First-principles data

r2SCAN gives Na3AlAs2 (space group Ibam) (temp. 300 K) a κ_lat of 1.3 W m-1 K-1, an isotopically pure κ_ph of 1.3 W m-1 K-1, a lattice thermal conductivity including grain-boundary scattering (100 nm grains) of 1.1 W m-1 K-1, a lattice heat diffusivity of 0.81 mm²/s, a volumetric specific heat at constant volume of 1.62 MJ/(m³ K) and an anharmonic phonon linewidth as a percentage of phonon frequency (weighted by heat capacity) of 4.7.
r2SCAN gives Cs2SnGe3O9 (space group P63/m) (temp. 600 K) a κ_L along a of 1.0 W m-1 K-1, a b-direction phonon thermal conductivity k_ph of 1.0 W m-1 K-1 and a κ_L,c of 1.4 W m-1 K-1.
r2SCAN predicts that SrAgO2 (space group C2/m) (temp. 300 K) has a κ_L along a of 6.5 W m-1 K-1, a b-direction phonon thermal conductivity k_ph of 5.1 W m-1 K-1 and a κ_L,c of 5.0 W m-1 K-1.
r2SCAN gives Ca4Al2Si2O11 (space group C2) (at 300 K) a κ_L along a of 3.8 W m-1 K-1, a b-direction phonon thermal conductivity k_ph of 3.2 W m-1 K-1 and a κ_L,c of 3.6 W m-1 K-1.
r2SCAN gives GaAl2CrS6 (space group C2/c) (temp. 600 K) a κ_L along a of 2.0 W m-1 K-1, a b-direction phonon thermal conductivity k_ph of 2.2 W m-1 K-1 and a κ_L,c of 2.9 W m-1 K-1.
r2SCAN+U predicts that Ca2NbMoO6 (space group P21/c) (temp. 300 K) has a κ_L along a of 6.0 W m-1 K-1, a b-direction phonon thermal conductivity k_ph of 5.7 W m-1 K-1 and a κ_L,c of 6.1 W m-1 K-1.
r2SCAN predicts that CaMg2S3 (space group P-3m1) (at 300 K) has a κ_L along a of 8.4 W m-1 K-1, a b-direction phonon thermal conductivity k_ph of 8.4 W m-1 K-1 and a κ_L,c of 8.7 W m-1 K-1.
r2SCAN+U gives Sc2VMoO6 (space group R3) (at 300 K) a κ_L along a of 14 W m-1 K-1, a b-direction phonon thermal conductivity k_ph of 14 W m-1 K-1 and a κ_L,c of 14 W m-1 K-1.
r2SCAN predicts that SrMnN2 (space group P21/c) (temp. 600 K) has a κ_L along a of 1.5 W m-1 K-1, a b-direction phonon thermal conductivity k_ph of 1.4 W m-1 K-1 and a κ_L,c of 1.4 W m-1 K-1.
r2SCAN gives zinc tellurite (space group Pbca) (temp. 300 K) a κ_L along a of 2.0 W m-1 K-1, a b-direction phonon thermal conductivity k_ph of 1.8 W m-1 K-1 and a κ_L,c of 1.3 W m-1 K-1.
r2SCAN+U predicts that FeTi2O5 (space group C2/c) (at 600 K) has a κ_L along a of 3.3 W m-1 K-1, a b-direction phonon thermal conductivity k_ph of 3.4 W m-1 K-1 and a κ_L,c of 3.8 W m-1 K-1.
r2SCAN+rVV10 gives h-BN (space group P63/mmc) (at 600 K) a κ_lat of 130 W m-1 K-1, an isotopically pure κ_ph of 150 W m-1 K-1, a lattice thermal conductivity including grain-boundary scattering (100 nm grains) of 92 W m-1 K-1, a lattice heat diffusivity of 40 mm²/s, a volumetric specific heat at constant volume of 3.27 MJ/(m³ K) and an anharmonic phonon linewidth as a percentage of phonon frequency (weighted by heat capacity) of 0.82.
r2SCAN+rVV10 predicts that CsGa3S5 (space group P21/c) (temp. 600 K) has a κ_L along a of 0.38 W m-1 K-1, a b-direction phonon thermal conductivity k_ph of 0.61 W m-1 K-1 and a κ_L,c of 0.74 W m-1 K-1.
r2SCAN gives pyrite-type ruthenium disulphide (temp. 600 K) a κ_lat of 14 W m-1 K-1, an isotopically pure κ_ph of 14 W m-1 K-1, a lattice thermal conductivity including grain-boundary scattering (100 nm grains) of 9.7 W m-1 K-1, a lattice heat diffusivity of 5.2 mm²/s, a volumetric specific heat at constant volume of 2.65 MJ/(m³ K) and an anharmonic phonon linewidth as a percentage of phonon frequency (weighted by heat capacity) of 0.80.
r2SCAN predicts that kukharenkoite-(La) (Ba2La(CO3)3F) (temp. 300 K) has a κ_L along a of 1.5 W m-1 K-1, a b-direction phonon thermal conductivity k_ph of 1.7 W m-1 K-1 and a κ_L,c of 1.4 W m-1 K-1.
r2SCAN+U gives MgAl2VO6 (space group P1) (at 600 K) a κ_lat of 6.2 W m-1 K-1, an isotopically pure κ_ph of 6.2 W m-1 K-1, a lattice thermal conductivity including grain-boundary scattering (100 nm grains) of 5.0 W m-1 K-1, a lattice heat diffusivity of 1.5 mm²/s, a volumetric specific heat at constant volume of 4.06 MJ/(m³ K) and an anharmonic phonon linewidth as a percentage of phonon frequency (weighted by heat capacity) of 3.4.
r2SCAN predicts that Mg3IrO6 (space group R-3) (at 600 K) has a κ_L along a of 3.0 W m-1 K-1, a b-direction phonon thermal conductivity k_ph of 3.0 W m-1 K-1 and a κ_L,c of 2.7 W m-1 K-1.
r2SCAN predicts that Mg3Hf2ZrN6 (space group C2/m) (temp. 600 K) has a κ_lat of 5.7 W m-1 K-1, an isotopically pure κ_ph of 5.8 W m-1 K-1, a lattice thermal conductivity including grain-boundary scattering (100 nm grains) of 4.0 W m-1 K-1, a lattice heat diffusivity of 1.7 mm²/s, a volumetric specific heat at constant volume of 3.40 MJ/(m³ K) and an anharmonic phonon linewidth as a percentage of phonon frequency (weighted by heat capacity) of 4.7.
r2SCAN predicts that strontium gallium tantalate (space group C2/m) (temp. 600 K) has a κ_L along a of 2.5 W m-1 K-1, a b-direction phonon thermal conductivity k_ph of 2.6 W m-1 K-1 and a κ_L,c of 2.8 W m-1 K-1.
r2SCAN gives CuScSnS4 (space group Imma) (temp. 300 K) a κ_L along a of 4.6 W m-1 K-1, a b-direction phonon thermal conductivity k_ph of 4.9 W m-1 K-1 and a κ_L,c of 4.4 W m-1 K-1.
r2SCAN+rVV10 predicts that Sr3B2Se6 (space group C2/c) (temp. 300 K) has a κ_L along a of 1.4 W m-1 K-1, a b-direction phonon thermal conductivity k_ph of 1.2 W m-1 K-1 and a κ_L,c of 1.0 W m-1 K-1.
r2SCAN+rVV10 gives MnIn2SeS3 (space group P1) (temp. 300 K) a κ_lat of 5.2 W m-1 K-1, an isotopically pure κ_ph of 5.2 W m-1 K-1, a lattice thermal conductivity including grain-boundary scattering (100 nm grains) of 2.7 W m-1 K-1, a lattice heat diffusivity of 3.4 mm²/s, a volumetric specific heat at constant volume of 1.51 MJ/(m³ K) and an anharmonic phonon linewidth as a percentage of phonon frequency (weighted by heat capacity) of 1.4.
r2SCAN predicts that lead tetroxide (space group P42/mbc) (temp. 300 K) has a κ_L along a of 1.4 W m-1 K-1, a b-direction phonon thermal conductivity k_ph of 1.4 W m-1 K-1 and a κ_L,c of 2.1 W m-1 K-1.
r2SCAN+U gives NiInF6 (space group P-1) (temp. 600 K) a κ_L along a of 2.3 W m-1 K-1, a b-direction phonon thermal conductivity k_ph of 2.5 W m-1 K-1 and a κ_L,c of 2.8 W m-1 K-1.
r2SCAN predicts that Ag2P2O7 (space group C2/c) (temp. 300 K) has a κ_L along a of 3.2 W m-1 K-1, a b-direction phonon thermal conductivity k_ph of 2.0 W m-1 K-1 and a κ_L,c of 2.7 W m-1 K-1.
r2SCAN+rVV10 predicts that TaOI2 (space group C2/m) (at 600 K) has a κ_lat of 5.8 W m-1 K-1, an isotopically pure κ_ph of 5.8 W m-1 K-1, a lattice thermal conductivity including grain-boundary scattering (100 nm grains) of 4.6 W m-1 K-1, a lattice heat diffusivity of 3.8 mm²/s, a volumetric specific heat at constant volume of 1.50 MJ/(m³ K) and an anharmonic phonon linewidth as a percentage of phonon frequency (weighted by heat capacity) of 2.8.
r2SCAN gives calcium gallium sulfide (space group Cccm) (temp. 600 K) a κ_L along a of 2.7 W m-1 K-1, a b-direction phonon thermal conductivity k_ph of 1.0 W m-1 K-1 and a κ_L,c of 1.0 W m-1 K-1.
r2SCAN predicts that scandium orthovanadate (space group Cmcm) (temp. 600 K) has a κ_L along a of 6.0 W m-1 K-1, a b-direction phonon thermal conductivity k_ph of 3.7 W m-1 K-1 and a κ_L,c of 5.2 W m-1 K-1.
r2SCAN+rVV10 predicts that K2SiAs2 (space group Ibam) (temp. 600 K) has a κ_lat of 0.90 W m-1 K-1, an isotopically pure κ_ph of 0.90 W m-1 K-1, a lattice thermal conductivity including grain-boundary scattering (100 nm grains) of 0.78 W m-1 K-1, a lattice heat diffusivity of 0.64 mm²/s, a volumetric specific heat at constant volume of 1.40 MJ/(m³ K) and an anharmonic phonon linewidth as a percentage of phonon frequency (weighted by heat capacity) of 5.8.
r2SCAN gives ZnTi(BO3)2 (space group P21/c) (temp. 600 K) a κ_L along a of 2.2 W m-1 K-1, a b-direction phonon thermal conductivity k_ph of 1.8 W m-1 K-1 and a κ_L,c of 2.4 W m-1 K-1.
r2SCAN predicts that Sr2ScAlO5 (space group Ima2) (temp. 600 K) has a κ_lat of 1.9 W m-1 K-1, an isotopically pure κ_ph of 1.9 W m-1 K-1, a lattice thermal conductivity including grain-boundary scattering (100 nm grains) of 1.7 W m-1 K-1, a lattice heat diffusivity of 0.66 mm²/s, a volumetric specific heat at constant volume of 2.80 MJ/(m³ K) and an anharmonic phonon linewidth as a percentage of phonon frequency (weighted by heat capacity) of 7.4.
r2SCAN predicts that LiSi2N3 (space group Cmc21) (temp. 300 K) has a κ_lat of 62 W m-1 K-1, an isotopically pure κ_ph of 65 W m-1 K-1, a lattice thermal conductivity including grain-boundary scattering (100 nm grains) of 27 W m-1 K-1, a lattice heat diffusivity of 25 mm²/s, a volumetric specific heat at constant volume of 2.45 MJ/(m³ K) and an anharmonic phonon linewidth as a percentage of phonon frequency (weighted by heat capacity) of 0.39.